Simulation summary

At the r2SCAN+U level, ZrTiO$_{3}$ [No. 19] shows a largest atomic moment of 1.21 μB, a magnetisation of 0.10 T and a lead of parallel spins over the best other order of -6 meV per magnetic atom.

At the r2SCAN+rVV10 level, Sb$_{3}$SeS$_{3}$ [No. 2] shows a formation energy of -0.2 eV/atom.

According to r2SCAN+U, KTi2F7 [P2/m] has a largest atomic moment of 0.73 μB, a magnetisation of 0.00 T and a lead of parallel spins over the best other order of -13 meV per magnetic atom.

At the r2SCAN+rVV10 level, BAsO3Se [P1] shows a density of 3.71 g/cm³, an energy above competing phases of 55 meV/atom and a cohesive energy of 5.00 eV/atom.

At the r2SCAN+U+rVV10 level, CsMnBr$_{3}$ [No. 194] shows a shear modulus of 8 GPa and a Young's modulus of 21 GPa.

At the r2SCAN meta-GGA level, AgGa3As2Se2 [P-4m2] shows a volume of 24 Å³/atom.

At the r2SCAN+rVV10 level, CuAlTe4 [P21/c] (no spin) shows a density of 5.52 g/cm³ and a cohesive energy of 3.19 eV/atom.

According to HSEsol, Rb3Nb2S11 [P21/c] has a calculated least direct gap of 2.42 eV, a density of 3.02 g/cm³ and an energy above competing phases of 6 meV/atom.

At the r2SCAN+U+rVV10 level, ilmenite-type CuVO$_{3}$ [No. 148] shows a magnetic moment of 0.0 μB/atom.

At the r2SCAN+U level, VO$_{2}$ [No. 84] shows a shear modulus of 71 GPa and a Young's modulus of 194 GPa.

According to r2SCAN meta-GGA, SrCoSb$_{2}$S$_{5}$ [No. 15] has a density of 4.41 g/cm³, an energy above competing phases of 119 meV/atom and a cohesive energy of 3.67 eV/atom.

According to r2SCAN+DMFT at 600 K with a fixed double counting, Mn$_{2}$Ni$_{3}$Ga [No. 12] has a magnetic ions' share of the states at the poorer edge of the gap by DMFT, taken as 0 if there is no gap or a wide band sets it of 0.00 % and a mean lasting moment of the Mn atoms by DMFT of 3.50 μB.

At the r2SCAN meta-GGA level, Al$_{4}$Si$_{3}$ [No. 115] shows a volume of 17 Å³/atom.

At the r2SCAN+U+rVV10 level, NiCoScF$_{7}$ [No. 33] shows a largest atomic moment of 2.64 μB, a magnetisation of 0.00 T and a lead of parallel spins over the best other order of -9 meV per magnetic atom.

According to r2SCAN meta-GGA, CeMnFeB$_{6}$ [No. 47] has a largest atomic moment of 1.83 μB, a magnetisation of 0.01 T, a size of the spin polarisation at Fermi level of 28 % and a lead of parallel spins over the best other order of -86 meV per magnetic atom.

According to r2SCAN+rVV10, Sn$_{3}$As$_{2}$ [No. 166] (NSP calculation) has a volume of 26 Å³/atom.

According to r2SCAN+U, AgMg$_{2}$NiFe$_{2}$O$_{4}$(BO$_{3}$)$_{2}$ [No. 55] has a formation energy of -2.1 eV/atom.

According to r2SCAN+U, Fe$_{3}$MoO$_{6}$ [No. 206] has a bulk modulus of 205 GPa.

According to r2SCAN meta-GGA, ZnBe2Si3N6 [C2] has a calculated band gap of 3.8 eV.

At the HSE06 hybrid DFT level, Bi$_{2}$Cd$_{2}$Mn$_{3}$In$_{2}$Ga$_{2}$Te$_{8}$ [No. 25] shows a calculated least direct gap of 0.79 eV.

According to r2SCAN meta-GGA, Sr$_{4}$CoN$_{3}$ [No. 12] has a formation energy of -0.7 eV/atom.

According to r2SCAN+U fit to orders, La2NiFeO6 [P21/c] has a magnon bandwidth by the fit to orders of 370 meV, a Curie-Weiss temperature by the fit to orders of 446 K, a mean-field Curie temperature by the fit to orders of 614 K and a spin-wave stiffness by the fit to orders of 98 meV Å².

According to r2SCAN meta-GGA, Mn$_{3}$Zn [No. 123] has a bulk modulus of 86 GPa.

At the r2SCAN meta-GGA level, Fe$_{9}$Si [No. 88] shows a formation energy of -0.1 eV/atom.

According to r2SCAN meta-GGA, LuMoGe [Amm2] has a formation energy of -0.4 eV/atom.

At the r2SCAN meta-GGA level, CoNi2Sn2 [Pnma] shows a magnetic moment of 0.0 μB/atom.

At the r2SCAN meta-GGA level, Sr$_{2}$Al$_{2}$TiO$_{7}$(301) surface [No. 113] shows a surface energy of 1.2 J/m2.

According to r2SCAN+rVV10, As$_{2}$TeS$_{2}$ [No. 14] has a density of 4.38 g/cm³, an energy above competing phases of 9 meV/atom and a cohesive energy of 3.08 eV/atom.

According to r2SCAN+U+rVV10, BiNi$_{2}$AlO$_{6}$ [No. 57] has a density of 7.37 g/cm³, an energy above competing phases of 89 meV/atom and a states at Fermi level of 0.39 per eV per atom.

According to a fit to the RPA's screening (on r2SCAN's bands), AlPO$_{4}$ [No. 145] has an inverse range of the screening of 1.37 Å⁻¹.

At the r2SCAN meta-GGA level, Ga$_{2}$Al$_{10}$O$_{17}$ [No. 160] shows a calculated least direct gap of 4.67 eV.

At the r2SCAN meta-GGA level, YAl$_{3}$O$_{6}$ [No. 26] shows a density of 4.69 g/cm³, an energy above competing phases of 188 meV/atom and a cohesive energy of 6.49 eV/atom.